Computed values

loss of H⁺ from [Fe(H3SiO4)(H2O)5]⁺ to give [Fe(H3SiO4)(OH)(H2O)4] in water, ligand, in any protonation state: silicate
functional: ωB97M-V/SMD//B3LYP-D4 with no outer waters and a literature proton hydration energy
remark: this method missed its lab check; the method's mean absolute error on like measurements is 4.1 log units
pKa at 25 °C: 10.6
standard Gibbs energy of reaction at 25 °C: 60.3 kJ/mol

acid ionization of [B(C6H6O7)(OH)(H2O)] to [B(C6H5O7)(OH)]⁻ and H⁺ with loss of H2O in aqueous solution, ligand, in any protonation state: citrate
functional: ωB97M-V/SMD//B3LYP-D4 with no outer waters and a literature proton hydration energy
remark: this method missed its lab check; the method's mean absolute error on like measurements is 4.1 log units
pKa at 25 °C: -6.1
standard Gibbs energy of reaction at 25 °C: -34.7 kJ/mol

the aqueous equilibrium [Ce(C5H7O2)(H2O)6]³⁺ + H2O ⇌ [Ce(C5H7O2)(OH)(H2O)6]²⁺ + H⁺, ligand, in any protonation state: acetylacetonate
functional: ωB97M-V/C-PCM//B3LYP-D4 with no outer waters and a literature proton hydration energy
remark: the same calculation in ωB97M-V/SMD missed its lab check
pKa at 25 °C: -15.4

loss of H⁺ and 2 H2O from [Hg(SO4)(H2O)5] to form [Hg(SO4)(OH)(H2O)2]⁻ in water, ligand, in any protonation state: sulfate
functional: LC-ωPBE-D3(BJ)/SMD//B3LYP-D4 with no outer waters and a literature proton hydration energy
remark: the same calculation in ωB97M-V/SMD missed its lab check; the method's mean absolute error on like measurements is 4.1 log units
pKa at 25 °C: -1.0